Computed values

We ran r2SCAN meta-GGA on tetragonal BaRuZn₂Ge (P4/mmm, no. 123) and found that its partial DOS of Ba 5d states at EF per eV and Ba atom is 0.64, its partial DOS of Ru 4d states at EF per eV and Ru atom is 0.29, its partial DOS of Zn 3d states at EF per eV and Zn atom is 0.007, its partial DOS of Ge 4s states at EF per eV and Ge atom is 0.003 and its partial DOS of Ge 4p states at EF per eV and Ge atom is 0.19.

When trigonal Sr₉Ge₃N₂ (P3̄m1, no. 164) is calculated with r2SCAN meta-GGA, the partial DOS of Sr 4d states at EF per eV and Sr atom is 0.27, the partial DOS of Ge 4s states at EF per eV and Ge atom is 0.004, the partial DOS of Ge 4p states at EF per eV and Ge atom is 1.16 and the partial DOS of N 2p states at EF per eV and N atom is 0.089.

We ran r2SCAN meta-GGA on monoclinic Ag₄Al₃ (C2/m, no. 12) and found that its partial DOS of Ag 4d states at EF per eV and Ag atom is 0.053 and its partial DOS of Al 3p states at EF per eV and Al atom is 0.34.

We ran r2SCAN meta-GGA on hexagonal HfNiP (P6₃/mmc, no. 194) and found that its partial DOS of Hf 5d states at EF per eV and Hf atom is 0.80, its partial DOS of Ni 3d states at EF per eV and Ni atom is 0.49 and its partial DOS of P 3p states at EF per eV and P atom is 0.091.

When cubic ZrNi₄Ru (F4̄3m, no. 216) is calculated with r2SCAN meta-GGA, the partial DOS of Zr 4d states at EF per eV and Zr atom is 0.67, the partial DOS of Ni 3d states at EF per eV and Ni atom is 1.04 and the partial DOS of Ru 4d states at EF per eV and Ru atom is 2.34.

When shandite-type Co₃Sn₂S₂ is calculated with r2SCAN meta-GGA, the partial DOS of Co 3d states at EF per eV and Co atom is 0.39, the partial DOS of Sn 5s states at EF per eV and Sn atom is 0.068, the partial DOS of Sn 5p states at EF per eV and Sn atom is 0.064 and the partial DOS of S 3p states at EF per eV and S atom is 0.13.

We ran r2SCAN+rVV10 on trigonal CsKAu₂Te₂ (P3̄m1, no. 164) and found that its partial DOS of Au 5d states at EF per eV and Au atom is 0.015, its partial DOS of Te 5s states at EF per eV and Te atom is 0.00 and its partial DOS of Te 5p states at EF per eV and Te atom is 0.038.

When orthorhombic ZrIrAl (Pnma, no. 62) is calculated with r2SCAN meta-GGA, the partial DOS of Zr 4d states at EF per eV and Zr atom is 0.75, the partial DOS of Ir 5d states at EF per eV and Ir atom is 0.30 and the partial DOS of Al 3p states at EF per eV and Al atom is 0.32.

We ran r2SCAN meta-GGA on orthorhombic La₂YCo (Pnma, no. 62) and found that its partial DOS of La 5d states at EF per eV and La atom is 0.86, its partial DOS of La 4f states at EF per eV and La atom is 0.090, its partial DOS of Y 4d states at EF per eV and Y atom is 0.86 and its partial DOS of Co 3d states at EF per eV and Co atom is 0.49.

When tetragonal Mg₂Ru₅GaP₂ (P4/mbm, no. 127) is calculated with r2SCAN meta-GGA, the partial DOS of Ru 4d states at EF per eV and Ru atom is 0.92, the partial DOS of Ga 4s states at EF per eV and Ga atom is 0.016, the partial DOS of Ga 4p states at EF per eV and Ga atom is 0.14 and the partial DOS of P 3p states at EF per eV and P atom is 0.091.

We ran r2SCAN meta-GGA on tetragonal La₄Ni₃RuSi₄ (P4̄m2, no. 115) and found that its partial DOS of La 5d states at EF per eV and La atom is 0.59, its partial DOS of La 4f states at EF per eV and La atom is 0.059, its partial DOS of Ni 3d states at EF per eV and Ni atom is 0.64, its partial DOS of Ru 4d states at EF per eV and Ru atom is 0.61 and its partial DOS of Si 3p states at EF per eV and Si atom is 0.37.

We ran r2SCAN meta-GGA on TaNiIr (C2/m) and found that its partial DOS of Ta 5d states at EF per eV and Ta atom is 0.52, its partial DOS of Ni 3d states at EF per eV and Ni atom is 0.66 and its partial DOS of Ir 5d states at EF per eV and Ir atom is 0.21.

We ran r2SCAN meta-GGA on tetragonal Ca₂MgRh₅Si₂ (P4/mbm, no. 127) and found that its partial DOS of Ca 3d states at EF per eV and Ca atom is 0.15, its partial DOS of Rh 4d states at EF per eV and Rh atom is 0.42 and its partial DOS of Si 3p states at EF per eV and Si atom is 0.28.

We ran r2SCAN meta-GGA on orthorhombic CaMnGa₄ (Pmma, no. 51) and found that its partial DOS of Ca 3d states at EF per eV and Ca atom is 0.25, its partial DOS of Mn 3d states at EF per eV and Mn atom is 0.91, its partial DOS of Ga 4s states at EF per eV and Ga atom is 0.047 and its partial DOS of Ga 4p states at EF per eV and Ga atom is 0.25.

When tetragonal LaFe₂B₂ (I4/mmm, no. 139) is calculated with r2SCAN meta-GGA, the partial DOS of La 5d states at EF per eV and La atom is 0.45, the partial DOS of La 4f states at EF per eV and La atom is 0.047, the partial DOS of Fe 3d states at EF per eV and Fe atom is 0.77 and the partial DOS of B 2p states at EF per eV and B atom is 0.070.

We ran r2SCAN meta-GGA on tetragonal Mg₂Pt₂In (P4/mbm, no. 127) and found that its partial DOS of Pt 5d states at EF per eV and Pt atom is 0.14, its partial DOS of In 5s states at EF per eV and In atom is 0.058 and its partial DOS of In 5p states at EF per eV and In atom is 0.39.